Relaxed structures from a DFT study of these cases:
- bis(ethylcyclopentadienyl)ruthenium adsorbed on a full inhibitor layer of butanethiol (bound by BuSH → C4H9S* + H*; 0.7 per nm²) on dried amorphous SiO2, with strained, exposed Si and 1.4 free OH per nm²
- the reaction Ru(EtCp)2 → RuC14H17* + H* (Ru(EtCp)2 = bis(ethylcyclopentadienyl)ruthenium) at a full inhibitor layer of butanethiol (bound by BuSH → C4H9S* + H*; 0.7 per nm²) on dried amorphous SiO2, with strained, exposed Si and 1.4 free OH per nm²
- the reaction [C4H9S]* + Ru(EtCp)2 → EtCp* + [C4H9S]Ru(EtCp) (Ru(EtCp)2 = bis(ethylcyclopentadienyl)ruthenium) at a full inhibitor layer of butanethiol (bound by BuSH → C4H9S* + H*; 0.7 per nm²) on dried amorphous SiO2, with strained, exposed Si and 1.4 free OH per nm²

They can include metastable forms and reference structures, such as a clean host or a free molecule. Learned potentials proposed many of the starting structures, and made any amorphous part.

A slab (C18H36O58RuSSi29), relaxed in r2SCAN+rVV10 with the first 34 atoms held:
143
Lattice="12.0481 0 0 -0.1842 12.0409 0 0 0 30" pbc="T T F"
H 6.495 8.504 6
H 1.397 2.37 6.221
H 5.891 4.253 6.189
H 11.44 11.547 6.235
O 0.269 11.591 6.618
O 0.771 2.226 6.933
O 8.161 3.645 7.092
H 10.633 4.226 7.212
Si 6.606 3.958 7.436
Si 6.571 8.685 7.449
Si 0.771 0.764 7.654
O 7.192 10.182 7.744
H 2.94 4.14 7.884
Si 9.444 3.98 8.027
O 5.941 2.668 8.148
O 7.549 7.546 8.092
O 5.076 8.57 8.086
O 2.237 0.405 8.21
O 6.488 5.182 8.481
O 9.145 0.083 8.704
O 11.695 0.874 8.784
O 9.067 5.368 8.81
O 3.884 10.753 8.875
O 9.703 2.679 8.951
Si 7.654 6.183 8.968
Si 7.948 10.878 9.001
Si 3.326 0.06 9.346
Si 10.2 1.178 9.301
Si 4.285 9.267 9.312
O 8.806 9.659 9.647
O 2.968 8.441 9.835
O 6.863 11.426 10.101
O 5.329 9.28 10.562
O 2.308 11.819 10.685
Si 3.101 4.315 9.327
O 3.167 5.906 9.494
Si 5.376 2.484 9.631
O 4.471 1.153 9.664
O 4.442 3.729 10.017
O 1.882 3.617 10.124
O 6.695 2.547 10.546
O 7.347 6.403 10.543
Si 2.864 7.032 10.582
O 10.442 1.15 10.894
O 1.38 6.744 11.175
Si 9.071 9.463 11.265
O 11.796 3.388 11.438
Si 1.356 3.36 11.629
O 10.51 10.083 11.611
O 9.129 3.242 11.704
O 4.052 7.129 11.689
Si 7.088 11.583 11.715
Si 7.717 2.436 11.762
Si 10.555 2.457 11.845
O 8.955 7.944 11.802
O 8.143 0.883 11.908
Si 7.661 6.969 12.028
Si 4.997 8.438 11.971
Si 1.948 0.302 12.103
O 7.974 10.304 12.129
O 1.936 1.939 12.191
O 0.252 11.853 12.3
O 6.394 7.863 12.539
O 1.762 4.611 12.613
Si 1.135 6.131 12.661
O 5.878 11.77 12.789
Si 11.303 10.725 12.857
O 4.198 9.403 12.996
O 6.941 2.854 13.092
O 7.955 5.797 13.11
O 11.665 6.027 13.226
O 2.652 11.613 13.231
O 10.882 2.017 13.362
O 0.082 9.502 13.501
O 1.821 7.282 13.596
O 10.297 11.497 13.906
Si 3.386 10.385 14.008
Si 1.038 8.505 14.356
Si 10.298 0.994 14.47
Si 5.878 11.843 14.457
H 3.357 1.683 14.588
Si 7.455 2.412 14.565
O 8.748 1.423 14.679
H 3.333 4.214 14.678
Si 8.203 5.473 14.705
H 7.912 10.889 14.719
Si 11.331 6.21 14.833
O 2.253 9.515 14.826
H 1.22 2.886 14.911
O 4.466 11.185 14.935
H 1.033 0.39 15.016
O 6.268 1.352 15.016
O 9.754 5.901 15.006
H 4.555 6.45 14.965
O 7.013 10.858 15.057
H 4.871 3.548 15.222
O 7.874 3.894 15.153
O -0.068 7.676 15.271
C 3.169 2.226 15.517
C 3.806 3.606 15.453
O 7.315 6.469 15.583
C 1.667 2.341 15.748
O 0.105 5.15 15.746
C 4.235 7.069 15.79
C 0.954 1.01 15.911
H 11.785 4.266 15.854
H 5.825 8.648 15.892
H 6.556 6.257 16.153
S 11.221 1.261 16.336
H 3.628 1.633 16.316
C 4.898 8.242 16.269
H 3.705 4.139 16.401
H 2.319 6.1 16.425
H 1.489 2.946 16.644
C 3.042 6.892 16.553
H 1.369 0.431 16.738
C 4.109 8.782 17.327
C 2.956 7.954 17.51
H 6.261 4.25 17.652
Ru 4.766 6.786 17.898
H 4.333 9.678 17.888
H 0.629 6.453 18.044
H 1.118 8.898 17.961
H 7.656 6.468 18.277
C 5.964 5.007 18.363
C 1.825 8.217 18.453
H 6.838 9.285 18.581
C 6.709 6.178 18.706
C 1.082 6.963 18.895
H 4.01 4.237 19.138
C 4.777 4.995 19.154
H 8.265 8.554 19.31
H 2.212 8.758 19.322
H 1.766 6.263 19.379
C 7.318 9.048 19.532
H 0.287 7.212 19.599
C 5.987 6.901 19.707
C 4.794 6.159 19.981
H 7.547 9.982 20.047
C 6.417 8.164 20.386
H 4.037 6.439 20.699
H 5.523 8.718 20.684
H 6.938 7.903 21.316

A slab (C18H36O58RuSSi29), relaxed in r2SCAN+rVV10 with the first 34 atoms held:
143
Lattice="12.0481 0 0 -0.1842 12.0409 0 0 0 30" pbc="T T F"
H 6.495 8.504 6
H 1.397 2.37 6.221
H 5.891 4.253 6.189
H 11.44 11.547 6.235
O 0.269 11.591 6.618
O 0.771 2.226 6.933
O 8.161 3.645 7.092
H 10.633 4.226 7.212
Si 6.606 3.958 7.436
Si 6.571 8.685 7.449
Si 0.771 0.764 7.654
O 7.192 10.182 7.744
H 2.94 4.14 7.884
Si 9.444 3.98 8.027
O 5.941 2.668 8.148
O 7.549 7.546 8.092
O 5.076 8.57 8.086
O 2.237 0.405 8.21
O 6.488 5.182 8.481
O 9.145 0.083 8.704
O 11.695 0.874 8.784
O 9.067 5.368 8.81
O 3.884 10.753 8.875
O 9.703 2.679 8.951
Si 7.654 6.183 8.968
Si 7.948 10.878 9.001
Si 3.326 0.06 9.346
Si 10.2 1.178 9.301
Si 4.285 9.267 9.312
O 8.806 9.659 9.647
O 2.968 8.441 9.835
O 6.863 11.426 10.101
O 5.329 9.28 10.562
O 2.308 11.819 10.685
Si 3.092 4.318 9.329
O 3.149 5.907 9.506
Si 5.372 2.488 9.631
O 4.47 1.155 9.664
O 4.436 3.732 10.014
O 1.875 3.618 10.127
O 6.688 2.561 10.549
O 7.344 6.404 10.544
Si 2.858 7.038 10.594
O 10.448 1.153 10.892
O 1.38 6.758 11.206
Si 9.075 9.465 11.263
O 11.79 3.396 11.445
Si 1.351 3.364 11.633
O 10.516 10.082 11.602
O 9.128 3.244 11.706
O 4.054 7.135 11.693
Si 7.093 11.582 11.716
Si 7.716 2.434 11.758
Si 10.554 2.457 11.846
O 8.958 7.945 11.8
O 8.15 0.883 11.887
Si 7.663 6.974 12.024
Si 4.998 8.443 11.974
Si 1.954 0.307 12.102
O 7.979 10.303 12.126
O 1.932 1.943 12.191
O 0.261 11.847 12.295
O 6.398 7.867 12.546
O 1.758 4.61 12.622
Si 1.138 6.131 12.69
Si 11.324 10.708 12.846
O 5.893 11.775 12.801
O 4.204 9.411 13
O 6.947 2.828 13.1
O 7.954 5.812 13.118
O 2.665 11.631 13.23
O 11.667 6.03 13.261
O 10.881 2.009 13.36
O 0.106 9.474 13.463
O 1.834 7.265 13.635
O 10.336 11.472 13.916
Si 3.39 10.398 14.008
Si 1.051 8.507 14.364
Si 10.326 0.97 14.467
Si 5.883 11.846 14.47
H 3.386 1.778 14.616
Si 7.499 2.378 14.558
O 8.757 1.339 14.665
Si 8.22 5.438 14.697
H 3.362 4.302 14.763
O 2.251 9.536 14.819
H 1.232 2.949 14.945
Si 11.318 6.247 14.861
H 7.93 11.034 14.907
O 4.468 11.194 14.936
H 1.071 0.45 15.001
O 6.293 1.349 15.034
O 9.722 6.001 15.026
O 8.021 3.837 15.103
O 7.004 10.839 15.071
H 4.52 6.496 15.224
H 4.889 3.634 15.338
O -0.07 7.707 15.286
C 3.817 3.681 15.539
C 3.185 2.296 15.558
O 7.14 6.125 15.667
H 6.998 7.07 15.747
C 1.678 2.393 15.776
O 0.051 5.18 15.8
C 0.981 1.05 15.908
H 11.726 4.299 15.906
C 4.149 7.18 15.972
H 5.688 8.827 16.002
S 11.241 1.269 16.33
H 3.637 1.684 16.346
C 4.778 8.391 16.394
H 3.687 4.196 16.494
H 2.236 6.218 16.621
H 1.399 0.459 16.726
H 1.487 2.98 16.681
C 2.937 7.034 16.714
C 3.955 8.985 17.4
C 2.81 8.151 17.604
H 6.056 4.512 17.853
H 4.144 9.924 17.9
H 0.936 9.079 17.951
Ru 4.63 7.043 18.094
H 0.502 6.635 18.184
H 7.515 6.697 18.367
C 1.65 8.45 18.5
C 5.811 5.274 18.577
H 6.687 9.582 18.625
C 6.584 6.443 18.847
C 0.929 7.208 19.009
H 8.16 8.848 19.261
H 2.004 9.053 19.341
C 4.657 5.309 19.416
H 3.877 4.564 19.456
H 1.623 6.557 19.544
C 7.234 9.355 19.542
H 0.116 7.479 19.684
C 5.913 7.215 19.849
H 7.507 10.294 20.024
C 4.72 6.502 20.199
C 6.389 8.491 20.47
H 5.517 9.056 20.813
H 4 6.817 20.94
H 6.97 8.252 21.37

A slab (C18H36O58RuSSi29), relaxed in r2SCAN+rVV10 with the first 34 atoms held:
143
Lattice="12.0481 0 0 -0.1842 12.0409 0 0 0 30" pbc="T T F"
H 6.495 8.504 6
H 1.397 2.37 6.221
H 5.891 4.253 6.189
H 11.44 11.547 6.235
O 0.269 11.591 6.618
O 0.771 2.226 6.933
O 8.161 3.645 7.092
H 10.633 4.226 7.212
Si 6.606 3.958 7.436
Si 6.571 8.685 7.449
Si 0.771 0.764 7.654
O 7.192 10.182 7.744
H 2.94 4.14 7.884
Si 9.444 3.98 8.027
O 5.941 2.668 8.148
O 7.549 7.546 8.092
O 5.076 8.57 8.086
O 2.237 0.405 8.21
O 6.488 5.182 8.481
O 9.145 0.083 8.704
O 11.695 0.874 8.784
O 9.067 5.368 8.81
O 3.884 10.753 8.875
O 9.703 2.679 8.951
Si 7.654 6.183 8.968
Si 7.948 10.878 9.001
Si 3.326 0.06 9.346
Si 10.2 1.178 9.301
Si 4.285 9.267 9.312
O 8.806 9.659 9.647
O 2.968 8.441 9.835
O 6.863 11.426 10.101
O 5.329 9.28 10.562
O 2.308 11.819 10.685
Si 3.106 4.316 9.323
O 3.181 5.906 9.485
Si 5.374 2.483 9.63
O 4.469 1.152 9.662
O 4.443 3.728 10.018
O 1.883 3.617 10.112
O 6.689 2.538 10.547
O 7.345 6.402 10.543
Si 2.868 7.029 10.573
O 10.441 1.151 10.893
O 1.378 6.733 11.147
Si 9.066 9.466 11.27
O 11.788 3.4 11.409
Si 1.348 3.361 11.613
O 10.495 10.092 11.646
O 9.117 3.25 11.682
O 4.051 7.127 11.686
Si 7.083 11.583 11.716
Si 7.713 2.433 11.76
Si 10.546 2.473 11.822
O 8.952 7.944 11.8
O 8.143 0.881 11.912
Si 7.66 6.968 12.028
Si 4.996 8.435 11.969
Si 1.945 0.297 12.107
O 7.961 10.299 12.129
O 1.915 1.936 12.177
O 0.255 11.834 12.315
O 6.391 7.858 12.539
O 1.758 4.608 12.597
Si 1.13 6.127 12.635
O 5.872 11.773 12.791
Si 11.295 10.728 12.893
O 4.195 9.403 12.991
O 6.944 2.853 13.093
O 7.958 5.795 13.108
O 11.658 6.026 13.194
O 2.655 11.624 13.242
O 10.867 2.047 13.341
O 1.813 7.286 13.562
O 0.045 9.494 13.556
O 10.311 11.528 13.947
Si 3.382 10.381 14.006
H 3.288 2.65 14.28
Si 1.033 8.484 14.361
Si 10.306 1.039 14.469
Si 5.873 11.84 14.459
Si 7.449 2.411 14.568
O 8.745 1.424 14.69
Si 8.207 5.467 14.702
H 1.071 2.023 14.803
Si 11.343 6.159 14.809
O 2.253 9.498 14.82
H 7.921 10.941 14.77
H 4.508 6.308 14.9
O 4.465 11.173 14.939
O 6.262 1.351 15.017
O 9.765 5.871 15.001
O 7.009 10.857 15.059
C 3.526 3.157 15.218
H 4.562 3.491 15.151
O 7.86 3.894 15.157
H 2.896 4.047 15.281
O -0.039 7.608 15.279
H 1.317 0.431 15.556
O 7.332 6.475 15.579
C 1.002 1.462 15.736
O 0.107 5.032 15.657
C 4.187 6.913 15.737
H 11.72 4.179 15.787
H 5.783 8.486 15.88
H 3.748 1.265 16.242
H 6.578 6.259 16.156
C 4.854 8.074 16.245
S 11.286 1.466 16.282
C 3.315 2.251 16.428
H 2.265 5.937 16.355
C 2.991 6.725 16.494
C 1.846 2.107 16.827
H 1.441 3.099 17.053
H 3.849 2.664 17.288
C 4.068 8.589 17.318
C 2.909 7.764 17.478
H 5.941 3.914 17.57
H 1.761 1.512 17.741
Ru 4.703 6.572 17.835
H 1.067 8.688 17.949
H 4.299 9.465 17.907
H 0.607 6.232 18.005
H 7.573 5.985 18.142
C 5.743 4.699 18.286
C 1.781 8.006 18.431
H 6.936 8.949 18.438
C 6.609 5.797 18.59
C 1.046 6.744 18.862
H 8.345 8.069 19.022
H 3.74 4.142 19.126
C 4.585 4.814 19.114
H 2.166 8.54 19.305
C 7.471 8.642 19.338
H 1.732 6.049 19.351
C 5.991 6.602 19.6
H 0.241 6.982 19.559
C 4.741 5.982 19.922
H 7.831 9.535 19.85
C 6.568 7.821 20.25
H 4.031 6.351 20.648
H 5.744 8.441 20.617
H 7.133 7.509 21.138

A slab (C4H18O58SSi29), relaxed in r2SCAN+rVV10 with the first 34 atoms held:
110
Lattice="12.0481 0 0 -0.1842 12.0409 0 0 0 25" pbc="T T F"
H 6.495 8.504 6
H 1.397 2.37 6.221
H 5.891 4.253 6.189
H 11.44 11.547 6.235
O 0.269 11.591 6.618
O 0.771 2.226 6.933
O 8.161 3.645 7.092
H 10.633 4.226 7.212
Si 6.606 3.958 7.436
Si 6.571 8.685 7.449
Si 0.771 0.764 7.654
O 7.192 10.182 7.744
H 2.94 4.14 7.884
Si 9.444 3.98 8.027
O 5.941 2.668 8.148
O 7.549 7.546 8.092
O 5.076 8.57 8.086
O 2.237 0.405 8.21
O 6.488 5.182 8.481
O 9.145 0.083 8.704
O 11.695 0.874 8.784
O 9.067 5.368 8.81
O 3.884 10.753 8.875
O 9.703 2.679 8.951
Si 7.654 6.183 8.968
Si 7.948 10.878 9.001
Si 3.326 0.06 9.347
Si 10.2 1.178 9.301
Si 4.285 9.267 9.312
O 8.806 9.659 9.647
O 2.968 8.441 9.835
O 6.863 11.426 10.101
O 5.329 9.28 10.562
O 2.308 11.819 10.685
Si 3.092 4.314 9.33
O 3.138 5.904 9.508
Si 5.374 2.488 9.631
O 4.468 1.156 9.664
O 4.441 3.735 10.013
O 1.88 3.607 10.129
O 6.693 2.552 10.544
O 7.342 6.403 10.542
Si 2.854 7.037 10.594
O 10.438 1.146 10.893
O 1.377 6.764 11.213
Si 9.074 9.461 11.265
O 11.793 3.384 11.439
Si 1.353 3.356 11.634
O 10.517 10.065 11.618
O 9.129 3.24 11.707
O 4.052 7.131 11.69
Si 7.088 11.583 11.714
Si 7.715 2.436 11.761
Si 10.554 2.45 11.847
O 8.951 7.942 11.802
O 8.141 0.883 11.903
Si 7.656 6.97 12.025
Si 4.996 8.44 11.969
Si 1.946 0.301 12.103
O 7.98 10.307 12.13
O 1.939 1.938 12.198
O 0.246 11.86 12.279
O 6.393 7.866 12.539
O 1.755 4.607 12.618
Si 1.133 6.127 12.692
O 5.876 11.765 12.785
Si 11.318 10.723 12.851
O 4.197 9.401 12.999
O 6.936 2.846 13.091
O 7.937 5.797 13.11
O 2.633 11.6 13.239
O 11.662 6.033 13.258
O 10.887 2.004 13.359
O 0.139 9.518 13.48
O 1.834 7.258 13.646
O 10.315 11.485 13.908
Si 3.389 10.386 14.013
Si 1.05 8.508 14.365
Si 10.305 0.983 14.472
Si 5.886 11.838 14.456
H 3.38 1.816 14.586
Si 7.465 2.4 14.559
H 7.88 10.782 14.6
O 8.754 1.41 14.669
H 3.386 4.323 14.698
Si 8.201 5.471 14.701
H 1.211 2.978 14.921
Si 11.311 6.244 14.861
O 2.29 9.485 14.857
O 4.47 11.182 14.936
H 1.053 0.483 14.955
O 6.271 1.349 15.013
O 9.719 5.974 15.021
O 7.032 10.865 15.042
O 7.907 3.884 15.127
O -0.08 7.712 15.272
H 4.88 3.655 15.363
C 3.17 2.33 15.528
C 3.8 3.719 15.508
O 7.264 6.398 15.634
C 1.663 2.417 15.746
H 6.334 6.184 15.722
O 0.056 5.188 15.796
C 0.975 1.069 15.872
H 11.721 4.314 15.927
S 11.242 1.274 16.325
H 3.626 1.723 16.316
H 3.614 4.245 16.447
H 1.41 0.471 16.674
H 1.471 2.995 16.656

A slab (C18H36O58RuSSi29), relaxed in r2SCAN+rVV10 with the first 34 atoms held:
143
Lattice="12.0481 0 0 -0.1842 12.0409 0 0 0 30" pbc="T T F"
H 6.495 8.504 6
H 1.397 2.37 6.221
H 5.891 4.253 6.189
H 11.44 11.547 6.235
O 0.269 11.591 6.618
O 0.771 2.226 6.933
O 8.161 3.645 7.092
H 10.633 4.226 7.212
Si 6.606 3.958 7.436
Si 6.571 8.685 7.449
Si 0.771 0.764 7.654
O 7.192 10.182 7.744
H 2.94 4.14 7.884
Si 9.444 3.98 8.027
O 5.941 2.668 8.148
O 7.549 7.546 8.092
O 5.076 8.57 8.086
O 2.237 0.405 8.21
O 6.488 5.182 8.481
O 9.145 0.083 8.704
O 11.695 0.874 8.784
O 9.067 5.368 8.81
O 3.884 10.753 8.875
O 9.703 2.679 8.951
Si 7.654 6.183 8.968
Si 7.948 10.878 9.001
Si 3.326 0.06 9.346
Si 10.2 1.178 9.301
Si 4.285 9.267 9.312
O 8.806 9.659 9.647
O 2.968 8.441 9.835
O 6.863 11.426 10.101
O 5.329 9.28 10.562
O 2.308 11.819 10.685
Si 3.055 4.338 9.351
Si 5.358 2.499 9.626
O 3.063 5.923 9.565
O 4.462 1.162 9.663
O 4.416 3.743 10.003
O 1.848 3.674 10.195
O 6.685 2.551 10.53
O 7.282 6.438 10.512
Si 2.805 7.067 10.653
O 10.478 1.166 10.891
O 1.346 6.836 11.342
Si 9.123 9.419 11.265
O 11.718 3.473 11.467
O 9.092 3.226 11.741
Si 1.275 3.443 11.689
O 4.042 7.152 11.714
O 10.585 9.961 11.688
Si 7.139 11.558 11.7
Si 7.696 2.398 11.75
O 8.932 7.898 11.798
O 8.184 0.862 11.852
Si 10.534 2.465 11.863
Si 7.601 6.957 12.001
Si 4.995 8.453 11.958
Si 1.994 0.349 12.113
O 8.044 10.292 12.126
O 1.82 1.977 12.192
O 0.402 11.683 12.438
O 6.396 7.91 12.55
O 1.617 4.681 12.723
O 5.96 11.717 12.8
Si 1.099 6.253 12.867
O 4.227 9.486 12.92
O 7.751 5.706 13.01
Si 11.36 10.622 12.957
O 6.86 2.711 13.068
O 2.906 11.864 13.179
O 10.917 1.96 13.346
O 11.67 6.292 13.56
O 1.925 7.375 13.718
O 0.031 9.405 13.761
Si 3.535 10.557 13.911
O 10.304 11.464 13.899
H 7.82 10.435 14.314
Si 10.279 0.964 14.449
Si 1.28 8.647 14.52
Si 6.024 11.759 14.462
O 8.756 1.486 14.631
Si 7.364 2.324 14.56
O 9.613 5.078 14.633
Si 8.006 5.235 14.569
O 2.396 9.794 14.738
H 3.42 1.639 14.845
H 3.411 4.137 14.777
H 1.234 2.83 14.974
Si 10.954 5.928 15.016
O 7.282 10.883 14.977
O 4.632 11.116 14.956
H 1.026 0.343 15.088
O 6.283 1.229 15.083
O 7.462 3.806 15.186
H 10.268 9.31 15.367
O 7.219 6.282 15.514
H 7.446 7.215 15.493
H 4.844 3.568 15.637
C 3.144 2.21 15.734
C 3.756 3.604 15.666
C 1.627 2.299 15.848
H 11.705 4.027 15.902
O 11.948 4.959 15.858
O 0.884 7.99 15.915
C 0.915 0.964 15.979
C 9.849 8.601 16.064
C 10.194 7.204 16.157
S 11.167 1.223 16.338
H 3.468 4.202 16.535
H 0.206 8.338 16.53
H 3.55 1.66 16.59
H 1.379 2.913 16.72
H 1.297 0.386 16.823
C 8.847 8.905 17.034
C 9.388 6.683 17.241
H 8.381 9.87 17.166
H 9.385 5.652 17.563
C 8.548 7.713 17.767
Ru 10.635 8.213 18.088
H 1.092 9.793 18.061
H 6.522 7.449 18.286
H 1.267 7.131 18.457
C 0.45 9.204 18.701
H 11.27 11.653 18.661
C 7.481 7.568 18.805
C 0.563 7.797 18.932
H 7.655 5.444 19.208
H 8.924 10.939 19.232
H 7.409 8.502 19.37
C 11.423 9.717 19.492
C 11.041 11.157 19.607
C 7.687 6.392 19.749
C 11.605 7.429 19.87
H 9.552 0.429 19.997
C 9.583 11.401 19.969
H 11.423 6.434 20.246
C 10.872 8.608 20.212
H 8.653 6.46 20.252
H 11.685 11.623 20.365
H 6.905 6.364 20.508
H 10.035 8.653 20.893
H 9.336 10.987 20.948

A slab (C18H36O58RuSSi29), relaxed in r2SCAN+rVV10 with the first 34 atoms held:
143
Lattice="12.0481 0 0 -0.1842 12.0409 0 0 0 30" pbc="T T F"
H 6.495 8.504 6
H 1.397 2.37 6.221
H 5.891 4.253 6.189
H 11.44 11.547 6.235
O 0.269 11.591 6.618
O 0.771 2.226 6.933
O 8.161 3.645 7.092
H 10.633 4.226 7.212
Si 6.606 3.958 7.436
Si 6.571 8.685 7.449
Si 0.771 0.764 7.654
O 7.192 10.182 7.744
H 2.94 4.14 7.884
Si 9.444 3.98 8.027
O 5.941 2.668 8.148
O 7.549 7.546 8.092
O 5.076 8.57 8.086
O 2.237 0.405 8.21
O 6.488 5.182 8.481
O 9.145 0.083 8.704
O 11.695 0.874 8.784
O 9.067 5.368 8.81
O 3.884 10.753 8.875
O 9.703 2.679 8.951
Si 7.654 6.183 8.968
Si 7.948 10.878 9.001
Si 3.326 0.06 9.346
Si 10.2 1.178 9.301
Si 4.285 9.267 9.312
O 8.806 9.659 9.647
O 2.968 8.441 9.835
O 6.863 11.426 10.101
O 5.329 9.28 10.562
O 2.308 11.819 10.685
Si 3.056 4.337 9.351
Si 5.358 2.499 9.625
O 3.064 5.922 9.564
O 4.462 1.162 9.663
O 4.416 3.742 10.003
O 1.847 3.672 10.193
O 6.686 2.549 10.529
O 7.281 6.44 10.511
Si 2.807 7.066 10.652
O 10.48 1.167 10.89
O 1.348 6.835 11.342
Si 9.123 9.418 11.266
O 11.717 3.476 11.468
Si 7.696 2.396 11.749
O 9.092 3.225 11.742
Si 1.275 3.443 11.688
O 4.043 7.151 11.713
O 10.584 9.961 11.693
Si 7.14 11.557 11.7
O 8.931 7.896 11.799
O 8.185 0.86 11.852
Si 10.535 2.466 11.862
Si 7.599 6.957 12.001
Si 4.995 8.453 11.958
Si 1.995 0.348 12.114
O 8.043 10.289 12.126
O 1.815 1.975 12.19
O 0.409 11.672 12.447
O 6.396 7.912 12.55
O 1.624 4.68 12.721
O 5.962 11.714 12.803
Si 1.105 6.251 12.866
O 4.225 9.486 12.917
O 7.742 5.703 13.007
Si 11.358 10.619 12.964
O 6.856 2.706 13.066
O 2.914 11.871 13.178
O 10.919 1.96 13.344
O 11.674 6.283 13.558
O 1.922 7.377 13.719
O 0.016 9.398 13.774
Si 3.536 10.56 13.908
O 10.305 11.466 13.905
H 7.793 10.401 14.316
Si 10.278 0.967 14.449
Si 1.277 8.648 14.523
Si 6.026 11.756 14.464
O 8.757 1.494 14.63
Si 7.361 2.325 14.558
O 9.614 5.062 14.612
Si 8.008 5.234 14.565
H 3.489 4.037 14.728
O 2.389 9.801 14.727
H 3.453 1.559 14.941
H 1.27 2.781 14.952
Si 10.961 5.896 15.006
O 7.291 10.888 14.979
O 4.634 11.111 14.955
H 1.025 0.303 15.143
O 6.284 1.226 15.085
O 7.453 3.809 15.181
H 10.168 9.248 15.359
O 7.245 6.29 15.517
H 7.531 7.207 15.555
H 4.862 3.525 15.714
C 3.774 3.563 15.67
C 3.153 2.176 15.79
O 11.953 4.912 15.832
C 1.634 2.278 15.854
H 11.706 3.98 15.867
O 0.899 7.998 15.927
C 0.907 0.954 16.012
C 9.798 8.528 16.072
C 10.214 7.152 16.174
S 11.158 1.241 16.339
H 3.433 4.216 16.478
H 0.199 8.323 16.529
H 3.528 1.669 16.686
H 1.368 2.924 16.696
H 1.27 0.4 16.881
C 8.796 8.79 17.056
H 8.283 9.731 17.185
C 9.453 6.601 17.274
H 9.503 5.572 17.599
C 8.571 7.592 17.805
H 0.979 9.95 18.035
Ru 10.632 8.204 18.096
H 6.575 7.195 18.348
H 1.348 7.315 18.456
H 11.002 11.671 18.633
C 0.385 9.324 18.685
C 7.525 7.398 18.856
C 0.598 7.931 18.926
H 7.865 5.304 19.317
H 8.742 10.776 19.314
H 7.39 8.338 19.398
C 11.333 9.766 19.484
C 10.848 11.175 19.594
C 7.824 6.266 19.83
C 11.677 7.501 19.875
H 9.273 0.318 20.021
C 9.39 11.311 20.01
C 10.868 8.627 20.217
H 8.783 6.423 20.327
H 11.575 6.501 20.266
H 11.483 11.702 20.319
H 7.047 6.199 20.592
H 10.042 8.622 20.911
H 9.217 10.907 21.01

A slab (C4H18O58SSi29), relaxed in r2SCAN+rVV10 with the first 34 atoms held:
110
Lattice="12.0481 0 0 -0.1842 12.0409 0 0 0 25" pbc="T T F"
H 6.495 8.504 6
H 1.397 2.37 6.221
H 5.891 4.253 6.189
H 11.44 11.547 6.235
O 0.269 11.591 6.618
O 0.771 2.226 6.933
O 8.161 3.645 7.092
H 10.633 4.226 7.212
Si 6.606 3.958 7.436
Si 6.571 8.685 7.449
Si 0.771 0.764 7.654
O 7.192 10.182 7.744
H 2.94 4.14 7.884
Si 9.444 3.98 8.027
O 5.941 2.668 8.148
O 7.549 7.546 8.092
O 5.076 8.57 8.086
O 2.237 0.405 8.21
O 6.488 5.182 8.481
O 9.145 0.083 8.704
O 11.695 0.874 8.784
O 9.067 5.368 8.81
O 3.884 10.753 8.875
O 9.703 2.679 8.951
Si 7.654 6.183 8.968
Si 7.948 10.878 9.001
Si 3.326 0.06 9.347
Si 10.2 1.178 9.301
Si 4.285 9.267 9.312
O 8.806 9.659 9.647
O 2.968 8.441 9.835
O 6.863 11.426 10.101
O 5.329 9.28 10.562
O 2.308 11.819 10.685
Si 3.095 4.315 9.329
O 3.151 5.905 9.498
Si 5.373 2.487 9.63
O 4.468 1.155 9.663
O 4.442 3.734 10.014
O 1.883 3.613 10.131
O 6.689 2.546 10.547
O 7.341 6.403 10.542
Si 2.861 7.034 10.588
O 10.436 1.146 10.893
O 1.385 6.752 11.201
Si 9.072 9.467 11.266
O 11.793 3.384 11.435
Si 1.354 3.356 11.636
O 10.512 10.072 11.63
O 9.124 3.245 11.691
O 4.06 7.128 11.684
Si 7.085 11.583 11.717
Si 7.714 2.438 11.761
Si 10.548 2.457 11.837
O 8.956 7.945 11.795
O 8.137 0.885 11.913
Si 7.663 6.973 12.02
Si 5 8.437 11.968
Si 1.946 0.3 12.103
O 7.973 10.304 12.125
O 1.935 1.934 12.193
O 0.248 11.852 12.294
O 6.4 7.868 12.544
O 1.756 4.603 12.622
Si 1.139 6.122 12.682
O 5.871 11.769 12.789
Si 11.313 10.722 12.868
O 4.201 9.396 13
O 6.946 2.863 13.093
O 7.959 5.816 13.115
O 11.662 6.036 13.238
O 2.636 11.602 13.24
O 10.862 2.016 13.353
O 0.117 9.51 13.51
O 1.835 7.261 13.629
O 10.316 11.49 13.93
Si 3.385 10.38 14.008
Si 1.049 8.494 14.367
Si 10.304 0.994 14.473
Si 5.873 11.852 14.458
Si 7.464 2.416 14.562
O 8.748 1.41 14.686
Si 8.204 5.466 14.703
Si 11.327 6.212 14.847
H 0.956 0.256 14.948
H 2.798 1.964 14.896
O 2.288 9.48 14.853
H 7.934 11.072 14.891
O 4.468 11.175 14.935
O 6.265 1.363 15.006
O 9.731 5.968 15.025
O 7.936 3.885 15.133
O 7.011 10.865 15.055
O -0.061 7.675 15.283
H 7.083 7.22 15.541
O 7.154 6.268 15.633
H 1.628 2.966 15.731
O 0.081 5.125 15.739
H 11.771 4.235 15.828
C 2.464 2.279 15.891
C 0.793 0.356 16.022
H 3.929 3.874 16.035
S 11.272 1.295 16.307
H 0.45 11.402 16.44
C 3.591 3.009 16.608
H 2.8 0.321 16.713
C 1.985 1.053 16.66
H 4.448 2.349 16.758
H 3.264 3.366 17.587
H 1.744 1.321 17.694
